DFT results

Compound  Symmetry  Case  Functional  DOS near E_F (about ±0.2 eV) [states/eV per atom]
Pt2Bi  P4/nmm  +1% biaxial strain in the (100) plane  AM05  0.520